CuAl2 (copper dialuminide) (I4/mcm), vacancy-mediated migration of vanadium, on Al's site, paired with a vacancy of Al / optB86b-vdW on r2SCAN geometries (remark: not checked against measurements) / solute–vacancy binding energy (positive = attractive): 0.54 eV
Ni3Si (trinickel silicide) (Pm-3m), vacancy-mediated migration of Ca, on Ni's site, paired with a vacancy of Ni / RPBE on r2SCAN geometries (remark: not checked against measurements; the host rearranges differently round the pair and the lone vacancy; in the lowest pair an atom of Si has filled the Ni vacancy and left its own site empty) / solute–vacancy binding energy (positive = attractive): 1.21 eV